## Sr4Bi2PN (space group Amm2)
r2SCAN+D3(BJ) results
E_f: -0.86 eV per atom

## Co3NiSi8 (space group C2/m)
RPBE results
density of electronic states g(E) within roughly 0.4 eV on either side of the Fermi level: 0.264 states/eV per atom

## Ru3Co (space group Imm2), +3% uniaxial strain along [010]
LDA results
computed energy band gap: 0.00 eV

## Ir₂LiNaO₄ (space group P2/m), -1.2% equibiaxial strain in (010)
PBE results
a: 5.129 Å
lattice constant b: 3.246 Å
length of lattice vector c: 5.520 Å
crystallographic density Dx: 9.264 g/cc
mean nearest-neighbor separation: 2.141 Å
minimum distance from Ir to its nearest neighbors: 2.073 Å